compound; space group; case; method; remark; smallest-magnitude principal value of the ²⁹Si hyperfine tensor [MHz]; middle principal silicon-29 HFC value by magnitude [MHz]; silicon-29 hyperfine interaction along the principal axis of strongest coupling [MHz]
diamond cubic silicon; Fd-3m, no. 227; Sn_Si–F_i center, charge 0, spin 1/2, about Cs symmetry, nucleus: Si with 4 Si at 2.36 Å, 4.45 Å from the atom with the most spin, mean of 3 alike; hybrid DFT (HSE06); "this charge is never the stable one; probably depends on the cell's size; the isotropic part lacks core polarization"; -29.9; -30.4; -30.8